Calculated properties

The (110) surface plane of Mg<sub>2</sub>NbPd<sub>3</sub> (#123) (6.2 Å thick) was studied in r2SCAN+D3(BJ)-ATM, where its work function equals 4.09 eV.
Within DFT-HSE06, a thin (110)-oriented layer of NiV (film thickness ~9 Å, {100}-oriented with respect to the parent cubic axes, Pd in place of the outermost Ni) is found to have a work function of 4.62 eV.
Within BLYP, the (110) surface plane of CrRh (#123) (5.5 Å thick) is found to have a work function of 4.37 eV.
The (110) surface plane of HfMgNiZn (#216) (6.7 Å thick) was studied in r2SCAN+rVV10, where its work function equals 4.17 eV.
The (110) surface plane of CSi<sub>2</sub> (#141) (5.7 Å thick) was studied in HSE03, where its work function equals 5.13 eV.
The (100) surface of Mg4PdAl (I422) (6.7 Å film) was studied in DFT-HSE06, where its work function equals 3.27 eV.
The (010) surface plane of BF<sub>6</sub>K<sub>2</sub> (#8) (7.8 Å thick) was studied in DFT-HSE06, where its work function equals 7.72 eV.
The (100) surface plane of ScTeY (#129) (8.4 Å thick) was studied in r2SCAN+SOC, where its work function equals 3.42 eV.
Within HSE12s, the (110) surface of SrAu2Ge2 (P4/nmm) (4.4 Å film) is found to have a work function of 3.30 eV.
Within vdW-DF-C09, the (100) surface plane of AgCoY<sub>4</sub> (#15) (8.1 Å thick) (remark: doubtful: the cells may differ in a second way, such as a distortion that only some of them made, so their differences needn't come from the stated change) is found to have a work function of 2.61 eV.
Within DFT-HSE06, the (010) surface plane of Ag<sub>4</sub>AuIn (#65) (12.5 Å thick) is found to have a work function of 4.07 eV.
The (100) surface plane of CoGe<sub>2</sub>Nb (#129) (12.9 Å thick) was studied in DFT-HSE06, where its work function equals 4.45 eV.
Within DFT-HSE06, the (001) surface plane of Co<sub>8</sub>In (#139) (5.3 Å thick) (remark: doubtful: the cells may be in different spin or electronic states, so their differences needn't come from the stated change) is found to have a work function of 4.07 eV.
The (110) surface plane of MgNiSc (#123) (4.5 Å thick) was studied in DFT-r2SCAN, where its work function equals 3.54 eV.
Within EV93, the (11-20) surface plane of MoN<sub>2</sub>V (#187) (8.4 Å thick) is found to have a work function of 3.79 eV.
Within DFT-PBEsol, the (110) surface plane of CrGdO<sub>4</sub> zircon (10.1 Å thick) is found to have a work function of 4.63 eV.